[DFT (r2SCAN)] VCrCu2O4 (P2/m, No. 10): mass per unit volume = 5.56 g/cm³, energy relative to the most stable decomposition products = 68 meV atom⁻¹, energy of cohesion = 5.22 eV/atom
[r2SCAN+rVV10] TiNiF6 (P-31m, No. 162) (remark: the magnetic order is undecided): highest magnetic moment on any atom = 1.71 Bohr magnetons, μ0M = 0.24 T, energy change from FM to the most stable non-FM ordering = 0.0 meV per magnetic atom